DFT results

Q: What does r²SCAN with HSE06 band edges give for Mg_Cu in copper selenophosphate (Pmn2₁, No. 31) (site 2a at 0 0.15 0, in the growth that favours it most) (remark: further charges may be stable)?
A: The formation energy with Fermi level at valence band top (charge +1) is 0.52 eV.

Q: What does r²SCAN+rVV10 give for a (011) slab of Ba₄Fe₃Se₁₀ (P2₁/c, No. 14) (outermost layer Ba, subsurface Se, from the bulk band edges)?
A: The electron affinity is 3.96 eV.

Task: estimate the r²SCAN result for La_Hf in hafnium oxide (Pca2₁, No. 29).
Answer: transition level above valence band (0/-1) 0.15 eV

Q: What does r²SCAN give for V_Sr× in SrPdP (P6₃/mmc, No. 194) (Sr-rich)?
A: The unrelaxed formation energy is 4.69 eV and the change of net moment is 0.0 μB.

Task: estimate the HSE result for the (Li_Al–Zn_Al) defect complex in wurtzite aluminum nitride (P6₃mc, No. 186).
Answer: binding energy (positive if they attract) (Li_Al(+1) + Zn_Al(0) → Li_Al–Zn_Al(+1)) 0.17 eV, binding energy (positive if they attract) (Li_Al(0) + Zn_Al(0) → Li_Al–Zn_Al(0)) 0.33 eV, binding energy (positive if they attract) (Li_Al(0) + Zn_Al(-1) → Li_Al–Zn_Al(-1)) 0.31 eV, binding energy (positive if they attract) (Li_Al(-1) + Zn_Al(-1) → Li_Al–Zn_Al(-2)) -0.25 eV and binding energy (positive if they attract) (Li_Al(-2) + Zn_Al(-1) → Li_Al–Zn_Al(-3)) -1.17 eV

Q: What does r²SCAN give for a (121) slab of olivine-type calcium thiosilicate (outermost layer S, subsurface 2 S)?
A: The outer atoms move out from slab middle (S) is -0.40 Å.

Task: estimate the r²SCAN result for the (V_Ge–Fᵢ) defect complex in zinc-blende Si₀.₅Ge₀.₅ (an ordered alloy) (remark: v_Ge–F_i(+1) can rearrange into a lower defect; v_Ge–F_i(0) can rearrange into a lower defect; v_Ge–F_i can rearrange into a lower defect).
Answer: metastable transition level above valence band (+1/0) 0.00 eV

Q: What does r²SCAN with HSE06 band edges give for V_Sn in Zn₂SnSiN₄ (Pmn2₁, No. 31) (in equilibrium with the phases into which the crystal would decompose)?
A: The formation energy with Fermi level at valence band top (charge -3) is 11.99 eV and the formation energy with Fermi level at valence band top (charge -4) is 14.60 eV.